Calculated properties

compound  space group  system  method  remark  result
InP  -  Ga_P defect, charge 0, spin 1, about C3v symmetry, nucleus: In with 4 P at 2.56 Å, 4.92 Å from the atom with the most spin, mean of 3 alike  DD-PBE0 on HSE06 geometries  the ground state is unsure  net spin on the atom (in its Voronoi cell) -0.001 electrons
CH2CHC adsorbed on Si-terminated Mo5Si3(110)  -  -  rev-vdW-DF2  this method missed its lab check  formation energy (against CH4(g) and H2(g)) 2.87 eV
cubic Y₂O₃  -  (N_O + Hᵢ) complex, charge 0, C1 symmetry, local vibrational mode: the 2nd highest of 3, a bend or wag of H across its bond to N  RPBE at r²SCAN's lattice  -  harmonic wavenumber 879 cm-1
α-Al₂O₃  R3̄c  (Ga_Al + Cuᵢ) complex, charge 0, spin 1/2, about C3 symmetry, nucleus: O with 3 Al at 1.80 to 1.90 Å and 1 Cu at 2.16 Å, 2.31 Å from the atom with the most spin, mean of 3 alike  DD-PBE0 on HSE06 geometries  this charge is never the stable one  isotropic ¹⁷O hyperfine coupling a -148 MHz; axial ¹⁷O hyperfine coupling b (A∥ = a + 2b) -17.8 MHz; quadrupole coupling eQVzz/h of ¹⁷O -2.10 MHz; net spin on the atom (in its Voronoi cell) 0.112 electrons